Formula; System; Functional; Remark; Lattice thermal conductivity κL at 200 K [W/m·K]; Lattice thermal conductivity κL at 400 K [W/m·K]; Lattice thermal conductivity κL at 600 K [W/m·K]
4H-carborundum; O interstitial, direction-averaged, 4H stacking, 1 × 10²⁰ uncharged defects per cm³; r²SCAN + T-matrix and Boltzmann transport; "this method missed its lab check; rough, as an atom is too loosely held to be harmonic; its structure depends on the supercell's size"; 471; 190; 122